First-principles data

titanium replacing aluminum at a Σ5 (310)[001] symmetrical tilt boundary in CsCl-structured NiAl, 1.29 solute atoms per nm² / DFT (PBEsol) (remark: not checked against measurements) / segregation energy at the most favourable site relative to the corresponding bulk NiAl site, negative if bound: -0.25 eV